Simulation summary

| Compound | Space group | System | Functional | Remark | Surface energy [J/m²] |
|---|---|---|---|---|---|
| MoSeS(0001) slab | P3̄m1 | - | r2SCAN+rVV10 | - | 0.2 |
| Ca₇Pd₃O₁₂(110) slab | C2 | - | r2SCAN | may be polar | 1.3 |
| HfTi5Te2 | P-4m2 | (211) surface | r2SCAN+rVV10 | - | 1.4 |
| Pt2Hg | P-3m1 | (01-12) surface | r2SCAN+rVV10 | perhaps lowered by a distortion | 1.1 |